r²SCAN predicts that boron arsenide (BAs) in F-43m, No. 216 (under uniaxial compression along [110], all other stress components relaxed) has a true compressive stress at 12% compression of 54.0 GPa, a true compressive stress at 14% compression of 64.8 GPa, a true compressive stress at 16% compression of 74.4 GPa, a true compressive stress at 18% compression of 81.0 GPa, a true compressive stress at 18.5% compression of 80.2 GPa and a true compressive stress at 20% compression of 79.6 GPa.

GGA-PBEsol gives ZnO in P63mc (wurtzite structure, in compression along [10-10], other stresses relaxed) a true compressive stress at 0.8% compression of 0.90 GPa, a true compressive stress at 2% compression of 2.24 GPa, a true compressive stress at 4% compression of 4.28 GPa, a true compressive stress at 6% compression of 6.24 GPa, a true compressive stress at 8% compression of 7.87 GPa and a true compressive stress at 10% compression of 9.25 GPa.

RPBE gives zirconium nitride (ZrN) in Fm-3m, No. 225 (under uniaxial compression along [110], all other stress components relaxed) a true compressive stress at 12% compression of 53.6 GPa, a true compressive stress at 14% compression of 65.3 GPa, a true compressive stress at 16% compression of 77.4 GPa, a true compressive stress at 18% compression of 88.8 GPa and a true compressive stress at 20% compression of 98.6 GPa.

r²SCAN gives GaSb in F-43m (in compression along [100], other stresses relaxed) a true compressive stress at 12% compression of 5.69 GPa, a true compressive stress at 14% compression of 5.99 GPa, a true compressive stress at 16% compression of 6.15 GPa, a true compressive stress at 18% compression of 6.19 GPa and a true compressive stress at 20% compression of 6.05 GPa.

RPBE predicts that rhodium metal (Rh) in Fm-3m, No. 225 (under uniaxial compression along [110], all other stress components relaxed) has a true compressive stress at 0.8% compression of 3.16 GPa, a true compressive stress at 2% compression of 8.43 GPa, a true compressive stress at 4% compression of 18.6 GPa, a true compressive stress at 6% compression of 30.7 GPa, a true compressive stress at 8% compression of 44.6 GPa and a true compressive stress at 10% compression of 60.2 GPa.

RPBE gives silicon carbide (SiC) in F-43m, No. 216 (under uniaxial compression along [111], all other stress components relaxed) a true compressive stress at 12% compression of 70.8 GPa, a true compressive stress at 14% compression of 82.3 GPa, a true compressive stress at 16% compression of 92.5 GPa, a true compressive stress at 18% compression of 101.7 GPa, a true compressive stress at 20% compression of 109.3 GPa and a true compressive stress at 22% compression of 113.9 GPa.

GGA-PBEsol gives tantalum trialuminide (TaAl3) in I4/mmm, No. 139 (D0₂₂, [100] uniaxial compression, all other stress components zero) a true compressive stress at 11% compression of 19.5 GPa, a true compressive stress at 12% compression of 19.1 GPa and a true compressive stress at 14% compression of 12.0 GPa.

GGA-PBEsol gives ruthenium (Ru) in Fm-3m, No. 225 (under uniaxial compression along [110], all other stress components relaxed) (remark: past the first instability in r2SCAN) a true compressive stress at 8% compression of 58.9 GPa, a true compressive stress at 10% compression of 78.3 GPa, a true compressive stress at 12% compression of 98.7 GPa, a true compressive stress at 14% compression of 119.0 GPa, a true compressive stress at 15% compression of 122.5 GPa and a true compressive stress at 15.5% compression of 123.1 GPa.